* amorphous InGaZnO4 (cooled at 3 K/ps), O atom (bonded to 1 Ga and 3 Zn; to 1 In, 1 Ga and 2 Zn without the defect; 2.13 Å from the defect) at interstitial H (charge -1; as a hydroxyl; nearest metals Zn at 2.3 Å, Zn at 2.5 Å, In at 2.6 Å, In at 2.6 Å and Ga at 3.0 Å): DFT (r2SCAN) (remark: such values missed their lab check; a learned potential made the glass; it may ionize in a larger cell; metals trap two of the electrons, and in HSE06 such forms are almost never as stable as charge +1) quadrupole coupling C_Q of ¹⁷O 1.63 MHz, field-gradient asymmetry η 0.76